Calculated properties

SiCl4/TiSi(210) (Si termination, lattice parameters b < c < a) by rev-vdW-DF2 (remark: this method missed its lab check on binding energies) → harmonic free energy of adsorption at 10 Pa (200 °C) 0.62 eV, harmonic free energy of adsorption at 10 Pa (300 °C) 0.85 eV, harmonic free energy of adsorption at 10 Pa (400 °C) 1.08 eV
O2_ads on nickel (111) by rev-vdW-DF2 (remark: this method missed its lab check on binding energies) → harmonic free energy of adsorption at 10 Pa (200 °C) -0.47 eV, harmonic free energy of adsorption at 10 Pa (300 °C) -0.22 eV, harmonic free energy of adsorption at 10 Pa (400 °C) 0.02 eV